| Formula | Space group | System | Method | Result | experiment |
|---|---|---|---|---|---|
| DyCu2BS4 | P3121, trigonal | temperature: 300 | r²SCAN | lattice thermal conductivity along c at 300 K by the Boltzmann equation in r2SCAN 0.74 W/(m K) | - |
| ScInSeS | R3m | - | HSE06+D3 | net magnetic moment 0.00 μB/atom | - |
| Tl2Ni2O7 | Imma | - | r2SCAN+U | share of the heat-carrying phonons' scattering that is by four-phonon collisions at 300 K by the Boltzmann equation in r2SCAN+U 23.3 % | - |
| RuO2 | I4/m | - | r2SCAN+rVV10, from the Fermi surface | mean plasma frequency 1.15 eV | RuO2 (P42/mnm): plasma energy 5.22 eV (Drude term of Drude-Lorentz fit, bulk) |
| fluorite-type scandium(II) hydride | Fm$\bar{3}$m | - | r²SCAN | net magnetic moment 0.00 μB/atom | - |
| ZnCoRhO4 | Imma | - | r²SCAN | formation energy -1.31 eV/atom | - |
| ZrV | Pm-3m | - | r²SCAN | bulk modulus 104 GPa | - |
| Hf$_{5}$N$_{4}$ | P$\bar{3}$m1 | - | r2SCAN+D4 | bulk modulus 247 GPa | - |